Relaxed structures from a DFT study of these cases:
- an O vacancy with added S near the interface of monoclinic HfO2(001) on amorphous SiO2
- an O vacancy near the interface of monoclinic HfO2(001) on amorphous SiO2

They can include metastable forms and reference structures, such as a clean host or a free molecule. Learned potentials proposed many of the starting structures, and made any amorphous part.

A periodic cell (Hf50O177SSi39), relaxed in r2SCAN:
267
Lattice="11.4649 0 0 0.1224 11.5557 0 0 0 26.6217" pbc="T T T"
O 0.536 4.087 0.045
O 10.496 1.844 0.097
O 2.886 8.65 0.089
O 7.944 8.847 0.107
O 3.455 11.329 0.083
O 1.18 6.738 0.203
O 6.163 4.17 0.294
O 2.787 2.305 0.508
O 9.653 5.304 0.523
O 0.594 9.321 0.511
O 7.456 0.264 0.618
Hf 5.683 11.413 0.691
O 5.466 7.024 0.751
Hf 3.556 6.79 0.954
Hf 10.004 9.025 0.974
Hf 0.787 2.242 1.214
Hf 7.771 4.5 1.234
Hf 9.131 0.793 1.397
Hf 4.74 3.201 1.381
Hf 2.42 10.109 1.547
Hf 0.145 5.59 1.578
O 3.628 4.907 1.747
Hf 6.837 7.995 1.674
O 1.203 0.322 1.767
O 8.321 2.696 1.803
O 5.876 9.738 1.89
O 10.645 7.363 1.995
O 5.489 1.458 2.359
O 10.146 10.699 2.398
O 0.931 3.782 2.537
O 7.764 6.175 2.454
O 3.31 8.367 2.565
O 10.827 1.757 2.733
O 8.63 8.68 2.718
O 6.312 4.032 2.818
O 1.698 6.285 2.812
O 3.88 10.98 2.766
O 3.565 2.866 3.228
O 10.343 5.126 3.224
O 8.155 0.568 3.281
O 1.269 9.749 3.271
O 5.907 7.591 3.494
Hf 0.233 0.016 3.649
Hf 7.164 2.308 3.684
Hf 2.642 4.631 3.692
Hf 9.516 6.983 3.705
Hf 4.86 9.364 3.745
Hf 3.996 1.067 4.025
Hf 10.881 3.365 4.146
Hf 1.799 7.943 4.126
Hf 8.691 10.313 4.094
Hf 6.34 5.698 4.168
O 1.96 0.803 4.398
O 8.877 3.046 4.5
O 4.344 5.4 4.473
O 6.679 10.04 4.457
O 11.252 7.573 4.553
O 5.891 1.326 5.034
O 10.574 10.563 5.042
O 1.334 3.648 5.093
O 8.243 5.941 5.104
O 3.678 8.258 5.159
O 11.174 1.483 5.329
O 4.398 10.738 5.343
O 6.626 3.793 5.383
O 2.09 6.093 5.409
O 8.975 8.4 5.366
O 3.622 2.058 5.902
O 10.522 4.401 5.942
O 1.394 8.984 5.917
O 8.307 11.315 5.926
O 5.983 6.603 6.051
Hf 1.617 1.753 6.278
Hf 8.506 4.069 6.341
Hf 10.881 8.636 6.333
Hf 6.307 10.975 6.295
Hf 3.954 6.366 6.378
Hf 9.933 0.433 6.707
Hf 5.346 2.758 6.716
Hf 3.142 9.659 6.742
Hf 0.799 5.073 6.775
Hf 7.727 7.361 6.777
O 2.167 11.455 7.025
O 9.004 2.253 7.133
O 4.4 4.543 7.139
O 6.752 9.142 7.101
O 11.35 6.874 7.22
O 10.914 10.291 7.638
O 6.248 1.058 7.663
O 1.684 3.367 7.703
O 8.6 5.672 7.748
O 4.045 7.965 7.77
O 0.131 1.308 7.937
O 4.816 10.531 7.93
O 7.048 3.639 7.992
O 2.479 5.926 8.039
O 9.384 8.211 8.025
O 8.869 0.099 8.526
O 4.31 2.438 8.538
O 2.046 9.309 8.508
O 11.165 4.715 8.583
O 6.699 7.056 8.68
Hf 7.953 1.891 8.912
Hf 5.712 8.829 8.949
Hf 1.13 11.132 8.855
Hf 3.349 4.214 8.976
Hf 10.268 6.532 9.052
Hf 4.754 0.606 9.288
Hf 9.419 9.839 9.349
Hf 0.187 2.917 9.369
Hf 7.116 5.227 9.417
Hf 2.544 7.563 9.452
O 2.756 0.249 9.647
O 7.444 9.564 9.731
O 9.664 2.468 9.883
O 5.122 4.895 9.864
O 0.576 7.095 9.907
O 11.32 10.107 10.185
O 6.643 0.851 10.269
O 2.045 3.181 10.296
O 8.971 5.437 10.366
O 4.48 7.742 10.4
O 0.508 0.992 10.526
O 7.356 3.318 10.536
O 5.196 10.24 10.518
O 2.865 5.607 10.644
O 9.738 7.928 10.721
O 4.357 1.633 11.062
O 2.169 8.82 11.124
O 9.032 10.999 11.148
O 11.266 3.996 11.187
Hf 2.37 1.174 11.514
O 6.74 6.127 11.532
Hf 9.218 3.716 11.567
Hf 7.117 10.508 11.616
Hf 4.739 5.898 11.653
Hf 0.172 8.2 11.71
Hf 6.161 2.218 11.805
Hf 10.855 11.433 11.796
Hf 3.932 9.422 11.906
Hf 1.571 4.591 12.025
O 3.17 11.126 12.319
Hf 8.442 7.056 12.375
O 7.578 8.797 12.358
O 4.993 3.841 12.504
O 1.507 6.854 12.593
O 11.054 9.767 12.718
O 2.528 2.859 12.824
O 7.274 0.754 12.93
O 4.051 7.669 13.032
O 0.871 0.477 13.074
O 7.54 3.172 13.071
O 9.336 5.02 13.073
O 5.554 10.508 13.099
O 10.526 7.091 13.188
S 10.122 1.948 13.284
O 3.305 5.353 13.297
Si 3.972 3.075 13.549
O 4.779 1.578 13.621
O 0.473 4.77 13.644
Si 2.754 6.847 13.624
Si 8.144 1.864 13.829
Si 10.601 5.596 13.938
Si 5.051 0.026 14.249
O 1.663 9.712 14.265
O 8.076 6.968 14.351
Si 0.912 11.185 14.438
O 10.872 10.966 15.049
O 3.774 3.444 15.067
O 2.334 7.33 15.117
O 3.959 10.932 15.058
O 6.109 0.242 15.444
O 7.986 1.881 15.442
O 10.413 5.398 15.539
Si 1.644 8.73 15.572
O 8.988 9.12 15.574
O 1.581 0.359 15.67
Si 8.221 7.685 15.767
O 0.09 8.607 15.985
Si 10.393 9.756 16.024
Si 2.947 11.075 16.294
Si 6.725 1.407 16.365
O 6.754 7.896 16.393
Si 4.402 3.564 16.533
O 5.759 2.686 16.606
O 2.469 9.564 16.708
O 4.636 5.141 16.754
O 8.995 6.887 16.98
Si 10.23 5.853 17.079
O 3.456 0.333 17.525
O 3.284 2.999 17.548
O 10.262 10.341 17.514
O 0.11 6.582 17.607
O 4.542 7.699 17.625
O 7.097 0.786 17.805
Si 6.044 8.319 17.763
Si 4.152 6.151 17.924
O 6.215 9.911 17.874
O 2.579 6.011 18.149
O 9.992 4.676 18.213
Si 3.002 1.646 18.374
O 1.438 1.513 18.719
Si 1.165 6.379 18.803
Si 6.951 11.045 18.762
Si 10.009 10.549 19.084
O 4.965 5.657 19.231
O 6.631 7.697 19.157
O 8.403 10.602 19.35
O 10.622 0.35 19.544
O 3.948 1.709 19.667
Si 10.689 4.371 19.678
O 0.627 5.18 19.741
O 1.323 7.727 19.659
Si 0.313 1.418 19.884
O 10.703 9.343 19.922
O 11.008 2.823 19.954
Si 6.126 6.436 20.034
O 5.892 11.319 19.95
O 7.371 5.464 20.31
Si 0.691 8.922 20.513
O 1.757 10.155 20.475
Si 4.771 0.783 20.7
O 9.777 4.845 20.93
O 1.105 1.014 21.262
O 5.795 1.732 21.498
Si 8.31 5.016 21.547
O 5.451 6.836 21.464
O 3.617 0.027 21.585
Si 2.14 11.257 21.62
O 5.203 4.212 21.979
O 7.727 3.596 22.134
O 0.522 8.477 22.066
Si 6.223 3.011 22.361
Si 5.023 5.72 22.557
O 8.288 6.192 22.688
O 3.535 5.852 23.107
O 1.683 10.609 23.055
Si 0.723 9.323 23.427
O 5.994 5.846 23.848
O 6.055 2.482 23.892
Si 7.391 6.61 23.991
O 10.75 9.791 23.973
O 10.135 0.697 24.323
O 7.118 8.176 24.254
O 11.237 2.987 24.407
O 1.71 4.682 24.357
O 8.264 10.433 24.505
O 3.531 1.44 24.582
Si 3.218 5.186 24.56
O 1.332 8.393 24.597
O 10.71 5.505 24.749
Si 9.796 10.771 24.808
Si 4.809 2.439 24.897
O 4.143 3.9 24.929
Si 0.331 4.361 25.057
Si 11.095 1.613 25.199
O 8.144 6.029 25.31
Si 7.268 9.421 25.298
O 1.13 1.073 25.665
O 3.452 6.23 25.712
O 5.933 10.198 25.725
Si 9.689 6.22 25.773
Si 2.764 1.099 25.973
O 10.143 7.729 26.003
Si 1.386 8.221 26.196
O 5.222 1.837 26.366
O 9.971 10.777 26.426

A periodic cell (Hf50O177SSi39, charge +1, net moment 1 μB), relaxed in r2SCAN:
267
Lattice="11.4649 0 0 0.1224 11.5557 0 0 0 26.6217" pbc="T T T"
O 0.532 4.052 0.026
O 10.473 1.81 0.082
O 2.866 8.618 0.083
O 7.921 8.825 0.108
O 3.435 11.293 0.084
O 1.157 6.705 0.195
O 6.106 4.135 0.29
O 2.76 2.264 0.5
O 9.637 5.25 0.535
O 0.569 9.28 0.499
O 7.432 0.235 0.593
O 5.439 6.982 0.742
Hf 5.661 11.377 0.652
Hf 3.529 6.75 0.929
Hf 9.976 8.986 0.961
Hf 0.759 2.199 1.2
Hf 7.724 4.465 1.212
Hf 9.101 0.76 1.379
Hf 4.688 3.158 1.367
Hf 2.382 10.067 1.538
Hf 0.11 5.549 1.56
O 3.577 4.868 1.742
Hf 6.796 7.972 1.66
O 1.169 0.285 1.775
O 8.278 2.661 1.795
O 5.816 9.708 1.876
O 10.609 7.324 1.995
O 5.439 1.414 2.353
O 7.717 6.136 2.438
O 10.101 10.661 2.39
O 0.879 3.74 2.524
O 3.257 8.32 2.557
O 10.786 1.71 2.728
O 8.586 8.639 2.716
O 6.267 3.988 2.81
O 1.64 6.24 2.817
O 3.813 10.928 2.792
O 3.496 2.811 3.216
O 10.293 5.078 3.214
O 8.103 0.522 3.261
O 1.205 9.697 3.257
O 5.859 7.551 3.483
Hf 0.3 11.518 3.642
Hf 7.105 2.253 3.662
Hf 2.582 4.582 3.677
Hf 9.463 6.932 3.688
Hf 4.801 9.317 3.74
Hf 3.935 1.02 4.017
Hf 10.822 3.318 4.127
Hf 6.284 5.655 4.141
Hf 1.739 7.9 4.108
Hf 8.633 10.273 4.081
O 1.9 0.729 4.425
O 6.618 10.009 4.448
O 8.818 2.977 4.506
O 4.286 5.351 4.458
O 11.192 7.516 4.564
O 5.826 1.278 5.034
O 10.509 10.515 5.048
O 1.266 3.593 5.087
O 8.177 5.892 5.09
O 3.603 8.214 5.145
O 11.114 1.434 5.348
O 6.562 3.74 5.386
O 2.025 6.036 5.403
O 8.911 8.353 5.367
O 4.336 10.687 5.364
O 3.553 2.012 5.892
O 10.446 4.366 5.917
O 1.321 8.956 5.91
O 8.24 11.284 5.918
O 5.912 6.548 6.03
Hf 1.557 1.685 6.284
Hf 8.444 4.007 6.324
Hf 3.89 6.308 6.344
Hf 10.815 8.575 6.324
Hf 6.242 10.929 6.289
Hf 9.863 0.386 6.705
Hf 5.278 2.698 6.702
Hf 0.723 5.003 6.748
Hf 3.055 9.626 6.735
Hf 7.651 7.308 6.75
O 4.315 4.48 7.13
O 6.644 9.078 7.066
O 2.11 11.423 7.102
O 8.964 2.221 7.18
O 11.298 6.814 7.232
O 6.17 1.007 7.683
O 1.602 3.304 7.706
O 8.51 5.614 7.731
O 3.936 7.915 7.736
O 10.835 10.236 7.66
O 0.047 1.232 7.985
O 6.972 3.565 8.009
O 2.391 5.861 8.029
O 9.319 8.13 8.02
O 4.731 10.486 7.966
O 8.764 0.043 8.505
O 4.198 2.361 8.52
O 11.058 4.621 8.544
O 1.939 9.251 8.511
O 6.594 6.99 8.648
Hf 7.869 1.834 8.929
Hf 3.261 4.143 8.949
Hf 5.603 8.757 8.907
Hf 1.032 11.076 8.934
Hf 10.183 6.434 9.032
Hf 4.664 0.568 9.309
Hf 9.378 9.787 9.296
Hf 0.093 2.833 9.375
Hf 7.051 5.162 9.383
Hf 2.413 7.484 9.376
O 7.362 9.466 9.64
O 2.676 0.146 9.763
O 5.035 4.879 9.811
O 0.46 7.018 9.935
O 9.574 2.337 9.989
O 11.206 10.037 10.246
O 6.559 0.825 10.299
O 1.938 3.116 10.3
O 8.9 5.318 10.32
O 4.315 7.709 10.334
O 0.4 0.937 10.617
O 7.239 3.307 10.611
O 2.77 5.553 10.623
O 5.112 10.153 10.573
O 9.59 7.878 10.772
O 4.264 1.672 11.052
O 11.163 4.033 11.12
O 2.003 8.818 11.085
O 8.931 10.907 11.05
Hf 7.065 10.408 11.447
O 6.678 6.16 11.479
Hf 2.309 1.145 11.583
Hf 9.137 3.657 11.559
Hf 4.7 5.897 11.552
Hf 11.496 8.159 11.717
Hf 3.691 9.351 11.831
Hf 6.026 2.149 11.885
Hf 1.452 4.583 11.937
Hf 10.653 11.395 11.978
Hf 8.301 7.1 12.417
O 7.252 8.772 12.435
O 3.323 11.148 12.424
O 5.053 3.953 12.477
O 1.455 6.825 12.618
O 2.487 2.955 12.815
O 10.991 9.703 12.796
O 6.087 0.107 12.87
O 7.785 2.501 13.005
O 3.989 7.624 12.956
O 0.836 0.401 13.052
O 9.11 5.01 13.065
O 10.406 7.05 13.175
O 3.262 5.272 13.283
O 9.166 0.359 13.484
Si 3.879 3.451 13.564
O 0.326 4.812 13.585
Si 2.726 6.792 13.614
O 4.699 1.901 13.685
S 10.692 2.559 13.652
Si 10.408 5.57 13.924
Si 8.794 1.795 14.11
Si 5.269 0.459 14.238
O 1.803 9.643 14.195
O 8.084 7.024 14.411
Si 1.111 11.145 14.43
O 4.422 10.92 14.911
O 3.813 3.672 15.134
O 2.451 7.283 15.127
O 11.192 10.971 15.253
O 1.998 0.386 15.421
O 6.312 0.699 15.414
O 10.25 5.27 15.508
O 9.254 9.086 15.529
Si 1.861 8.735 15.568
O 8.365 2.057 15.661
Si 8.364 7.742 15.819
O 0.361 8.628 16.127
Si 10.609 9.725 16.118
Si 3.329 11.109 16.117
Si 6.955 1.748 16.443
O 6.022 3.07 16.547
Si 4.558 3.783 16.549
O 6.936 8.017 16.495
O 2.814 9.621 16.549
O 4.694 5.37 16.766
O 9.151 6.928 17.01
Si 10.28 5.774 17.054
O 3.725 0.445 17.35
O 0.286 6.35 17.392
O 3.548 3.09 17.595
O 10.318 10.214 17.607
O 4.683 7.883 17.693
Si 6.195 8.477 17.837
O 6.383 10.076 17.834
O 7.088 1.04 17.887
Si 4.265 6.341 17.983
Si 3.193 1.68 18.292
O 10.02 4.681 18.254
O 2.704 6.213 18.276
O 1.615 1.529 18.582
Si 1.188 6.444 18.728
Si 7.027 11.228 18.772
Si 10.076 10.676 19.124
O 5.12 5.792 19.234
O 6.739 7.872 19.259
O 10.766 0.483 19.365
O 1.083 7.879 19.433
O 8.486 10.852 19.36
O 4.019 1.66 19.658
Si 10.774 4.413 19.704
Si 0.498 1.475 19.77
O 0.647 5.326 19.755
O 11.252 2.901 19.909
O 5.957 11.325 19.973
Si 6.247 6.564 20.088
O 10.675 9.57 20.139
O 7.489 5.582 20.345
Si 0.675 8.984 20.509
O 1.837 10.128 20.457
Si 4.823 0.769 20.727
O 9.839 4.783 20.973
O 1.234 1.016 21.158
O 5.83 1.736 21.516
O 5.518 6.88 21.514
Si 8.373 5.022 21.579
Si 2.203 11.242 21.594
O 3.806 11.553 21.609
O 5.221 4.227 21.929
O 0.605 8.436 22.037
O 7.737 3.611 22.126
Si 6.234 3.033 22.359
Si 5.043 5.719 22.545
O 8.346 6.158 22.76
O 1.68 10.614 23.02
O 3.547 5.843 23.081
Si 0.745 9.305 23.397
O 6.002 5.782 23.85
O 6.037 2.514 23.892
O 10.76 9.757 23.934
Si 7.387 6.559 24.023
O 10.124 0.657 24.308
O 1.671 4.712 24.317
O 7.102 8.123 24.268
O 11.253 2.942 24.389
Si 3.193 5.176 24.525
O 8.265 10.378 24.483
O 3.514 1.403 24.57
O 1.336 8.379 24.584
O 10.659 5.445 24.748
Si 9.797 10.723 24.782
Si 4.78 2.424 24.881
O 4.081 3.87 24.913
Si 0.318 4.33 25.037
Si 11.083 1.574 25.183
Si 7.259 9.384 25.284
O 8.098 5.978 25.37
O 1.111 1.024 25.667
O 3.434 6.21 25.687
O 5.922 10.166 25.698
Si 9.659 6.166 25.785
Si 2.747 1.06 25.96
O 10.112 7.678 26.001
Si 1.368 8.188 26.18
O 5.19 1.807 26.35
O 9.96 10.731 26.405

A periodic cell (Hf50O177SSi39, charge +1, net moment 1 μB), relaxed in r2SCAN:
267
Lattice="11.4649 0 0 0.1224 11.5557 0 0 0 26.6217" pbc="T T T"
O 0.535 4.081 0.036
O 10.497 1.838 0.085
O 2.894 8.646 0.082
O 7.952 8.848 0.097
O 3.458 11.323 0.078
O 1.19 6.731 0.206
O 6.161 4.163 0.287
O 2.792 2.3 0.504
O 9.662 5.301 0.522
O 0.603 9.316 0.506
O 7.461 0.266 0.607
O 5.48 7.02 0.737
Hf 5.69 11.409 0.669
Hf 3.57 6.788 0.936
Hf 10.011 9.023 0.96
Hf 0.79 2.242 1.198
Hf 7.772 4.502 1.218
Hf 9.137 0.793 1.381
Hf 4.74 3.197 1.368
Hf 2.426 10.107 1.533
Hf 0.15 5.586 1.565
O 3.633 4.908 1.744
Hf 6.846 7.997 1.657
O 1.206 0.32 1.759
O 8.326 2.699 1.797
O 5.883 9.739 1.884
O 10.653 7.362 1.991
O 5.496 1.461 2.359
O 7.771 6.177 2.444
O 10.152 10.702 2.392
O 0.937 3.782 2.527
O 3.316 8.368 2.559
O 10.833 1.76 2.724
O 8.636 8.682 2.71
O 6.319 4.037 2.811
O 1.698 6.285 2.811
O 3.883 10.982 2.762
O 3.571 2.867 3.224
O 10.348 5.126 3.22
O 8.158 0.568 3.269
O 1.275 9.751 3.266
O 5.912 7.593 3.482
Hf 0.242 0.018 3.632
Hf 7.171 2.309 3.665
Hf 2.651 4.635 3.675
Hf 9.524 6.984 3.69
Hf 4.868 9.365 3.728
Hf 4.007 1.068 4.01
Hf 10.888 3.367 4.128
Hf 6.348 5.703 4.148
Hf 1.804 7.945 4.108
Hf 8.701 10.317 4.076
O 1.968 0.812 4.39
O 8.885 3.043 4.5
O 4.351 5.406 4.467
O 11.257 7.579 4.549
O 6.689 10.038 4.455
O 5.9 1.33 5.033
O 10.581 10.565 5.034
O 1.339 3.651 5.085
O 8.247 5.945 5.095
O 3.684 8.262 5.15
O 11.181 1.485 5.324
O 4.407 10.741 5.337
O 6.633 3.801 5.378
O 2.096 6.097 5.402
O 8.98 8.406 5.361
O 3.633 2.063 5.901
O 10.53 4.413 5.931
O 1.404 8.986 5.913
O 8.319 11.331 5.914
O 5.989 6.622 6.038
Hf 1.629 1.763 6.256
Hf 8.518 4.079 6.321
Hf 10.889 8.649 6.313
Hf 6.322 10.984 6.274
Hf 3.963 6.381 6.354
Hf 9.943 0.439 6.688
Hf 5.357 2.769 6.699
Hf 3.15 9.668 6.719
Hf 0.806 5.081 6.751
Hf 7.73 7.373 6.756
O 2.166 11.459 7.009
O 9.029 2.268 7.144
O 4.413 4.557 7.128
O 6.772 9.161 7.112
O 11.355 6.883 7.214
O 10.924 10.307 7.626
O 6.271 1.072 7.665
O 1.695 3.382 7.694
O 8.602 5.69 7.736
O 4.052 7.98 7.763
O 0.144 1.319 7.938
O 4.831 10.548 7.922
O 7.064 3.649 7.987
O 2.486 5.944 8.025
O 9.39 8.224 8.022
O 8.862 0.099 8.519
O 4.342 2.461 8.544
O 2.061 9.328 8.505
O 11.163 4.716 8.571
O 6.697 7.07 8.67
Hf 1.151 11.144 8.831
Hf 7.969 1.903 8.899
Hf 3.37 4.239 8.948
Hf 5.708 8.841 8.937
Hf 10.279 6.544 9.025
Hf 4.799 0.62 9.258
Hf 0.207 2.929 9.339
Hf 9.402 9.846 9.326
Hf 7.123 5.241 9.386
Hf 2.546 7.572 9.431
O 2.788 0.304 9.602
O 7.434 9.558 9.765
O 9.688 2.446 9.904
O 5.136 4.931 9.853
O 0.577 7.098 9.899
O 11.306 10.124 10.154
O 6.677 0.858 10.287
O 2.064 3.202 10.275
O 8.988 5.422 10.333
O 4.47 7.771 10.399
O 0.544 1.003 10.541
O 7.363 3.341 10.539
O 5.172 10.267 10.523
O 2.881 5.626 10.626
O 9.735 7.919 10.734
O 4.41 1.633 11.062
O 2.137 8.832 11.106
O 11.298 4.003 11.176
O 9.028 10.999 11.156
Hf 2.429 1.267 11.427
Hf 9.258 3.767 11.503
O 6.767 6.166 11.52
Hf 4.763 5.954 11.619
Hf 7.101 10.496 11.633
Hf 0.163 8.182 11.702
Hf 10.858 11.406 11.735
Hf 6.217 2.214 11.818
Hf 3.861 9.498 11.893
Hf 1.597 4.625 12.011
O 2.934 11.164 12.316
Hf 8.437 7.075 12.414
O 7.582 8.826 12.435
O 5.087 3.874 12.507
O 1.517 6.847 12.57
O 11.094 9.781 12.696
O 2.593 2.906 12.796
O 7.322 0.683 12.972
O 7.744 3.065 13.047
O 9.384 5.02 13.048
O 4.022 7.759 13.016
O 5.447 10.584 13.077
O 0.662 0.594 13.234
O 10.534 7.11 13.229
O 3.362 5.402 13.272
S 10.241 1.968 13.369
Si 4.03 3.142 13.542
O 4.855 1.647 13.611
O 0.504 4.781 13.638
Si 2.765 6.884 13.606
Si 8.205 1.741 13.883
Si 10.627 5.598 13.947
Si 5.008 0.091 14.26
O 1.586 9.769 14.309
O 8.032 6.893 14.361
Si 0.766 11.183 14.56
O 3.816 11.159 15.01
O 3.8 3.481 15.062
O 2.313 7.361 15.088
O 10.713 10.919 15.085
O 6.066 0.213 15.464
O 7.999 1.795 15.475
O 10.42 5.363 15.536
Si 1.643 8.753 15.593
O 8.971 8.998 15.605
O 1.409 0.324 15.819
Si 8.173 7.585 15.796
O 0.107 8.631 16.066
Si 10.328 9.691 16.091
Si 2.886 11.123 16.322
Si 6.704 1.369 16.394
O 6.71 7.837 16.406
Si 4.416 3.572 16.542
O 5.77 2.677 16.588
O 2.54 9.566 16.683
O 4.653 5.144 16.783
O 8.93 6.76 16.993
Si 10.209 5.781 17.09
O 3.292 3 17.543
O 3.427 0.349 17.55
O 11.53 6.551 17.614
O 10.16 10.287 17.562
O 4.517 7.696 17.662
O 7.07 0.76 17.832
Si 6.029 8.291 17.785
O 6.243 9.879 17.883
Si 4.131 6.145 17.95
O 2.551 6.001 18.127
O 9.999 4.596 18.212
Si 2.993 1.67 18.404
O 1.43 1.554 18.749
Si 1.14 6.358 18.799
Si 6.933 11.02 18.8
Si 9.976 10.536 19.139
O 6.627 7.664 19.168
O 4.926 5.65 19.266
O 8.376 10.617 19.43
O 10.627 0.335 19.529
O 1.289 7.713 19.643
O 3.947 1.726 19.689
Si 10.685 4.34 19.695
O 0.625 5.148 19.735
Si 0.302 1.407 19.908
O 10.982 2.799 20.013
O 10.681 9.335 19.968
O 5.84 11.29 19.952
Si 6.114 6.411 20.052
O 7.354 5.428 20.312
Si 0.68 8.9 20.525
O 1.749 10.132 20.483
Si 4.754 0.778 20.716
O 9.771 4.858 20.925
O 1.088 0.985 21.28
O 5.802 1.709 21.504
Si 8.304 4.998 21.548
O 5.463 6.823 21.486
O 3.6 0.023 21.596
Si 2.129 11.233 21.63
O 5.216 4.195 21.988
O 7.739 3.571 22.133
O 0.529 8.442 22.073
Si 6.235 2.991 22.363
Si 5.028 5.701 22.57
O 8.275 6.17 22.692
O 3.534 5.831 23.102
O 1.68 10.583 23.064
Si 0.722 9.296 23.43
O 6.065 2.469 23.896
O 5.987 5.83 23.869
Si 7.385 6.595 23.996
O 10.749 9.765 23.974
O 7.121 8.164 24.25
O 10.147 0.681 24.308
O 11.234 2.979 24.396
O 1.707 4.674 24.352
O 8.267 10.429 24.495
O 3.537 1.427 24.576
Si 3.216 5.171 24.555
O 1.333 8.366 24.598
O 10.707 5.498 24.742
Si 9.8 10.76 24.797
Si 4.813 2.428 24.892
O 4.14 3.886 24.934
Si 0.328 4.353 25.046
Si 11.098 1.605 25.185
O 8.142 6.023 25.321
Si 7.272 9.413 25.284
O 1.134 1.074 25.663
O 3.455 6.218 25.705
O 5.937 10.19 25.717
Si 9.691 6.213 25.769
Si 2.768 1.094 25.965
O 10.15 7.721 26.002
Si 1.393 8.212 26.194
O 5.223 1.827 26.363
O 9.975 10.773 26.417
